| formula | functional | remark | electronic reaction energy [eV] | reaction free energy with each gas at 1 bar (200 °C) [eV] | reaction free energy with each gas at 1 bar (300 °C) [eV] | reaction free energy with each gas at 1 bar (400 °C) [eV] |
|---|---|---|---|---|---|---|
| reaction 2 MoOCl4(g) + 7/2 SiH3N(CH3)2(g) → MoSi2(s) + MoO2Cl2(g) + 3/2 SiCl4(g) + 7/2 CH3NCH2(g) + 7 H2(g) | optB88-vdW//rev-vdW-DF2 | this method missed its lab check, putting depositions too far uphill | 0.35 | -4.70 | -5.58 | -6.47 |
| reaction IrH(PF3)4(g) + 9/4 O2(g) → Ir(s) + 4 POF3(g) + 1/2 H2O(g) | optB88-vdW//rev-vdW-DF2 | this method missed its lab check, putting depositions too far uphill | -10.26 | -10.87 | -11.01 | -11.13 |